Formula & Case & Theory & Remark & Cross section at the 1st of 4 maxima in the O K-edge NEXAFS spectrum [Mb] & O K-edge XAS peak cross-section (peak 2 of 4) [Mb] & O K-edge absorption cross section at the 3rd of 4 peaks [Mb] & O K-edge NEXAFS peak height (absolute cross section, 4th of 4 peaks) [Mb] \\
\hline
amorphous phase of InGaZnO4 (3 K/ps quench) & O atom (of a hydroxyl; neighbours Zn at 1.94 Å (which has 4 O), In at 2.11 Å (5 O); H at 0.990 Å; 0.99 Å from the defect) at interstitial H (charge +1; as a hydroxyl; nearest metals Zn at 2.5 Å, In at 2.6 Å, Ga at 2.9 Å, Zn at 2.9 Å and Zn at 3.1 Å), 1 eV broadening, energies calibrated against the measured ZnO peak & r2SCAN with half a core hole & not checked against measurements; a learned potential made the glass; includes a lasting rearrangement of the glass & 0.60 & 0.76 & 0.97 & 1.16 \\